With transition-state theory on r2SCAN+rVV10, we obtain for MoF6 adsorbed on a full inhibitor layer of bis(dimethylamino)dimethylsilane (bound by SiMe2(NMe2)2 → SiC4H12N* + C2H6N*; 1.3 per nm²) on bare W(110) surface (1.48 nm² cell, gas at 10 Pa) (remark: not checked against measurements; with estimated vibrations) a log10 of the equilibrium fractional coverage by the intact molecule, ignoring reactions (400 °C) of 0.0.
Calculations on a F-on-O substitution next to a Sn vacancy in rutile tin dioxide in P4_2/mnm (charge -2, spin 1/2, about C1 symmetry, nucleus: Sn with 6 O at 2.02 to 2.08 Å, 2.07 Å from the atom with the most spin) with PBEsol on HSE06 geometries (remark: the isotropic part lacks core polarization) yield an isotropic ¹¹⁹Sn hyperfine coupling a of 246 MHz and an axial ¹¹⁹Sn hyperfine coupling b (A∥ = a + 2b) of 4.10 MHz.